DFT results

We ran GGA-PBEsol on HfVN₂ (space group No. 59) (lattice fixed to that of HfTiN₂) and found that its computed band gap Eg is 0.00 eV.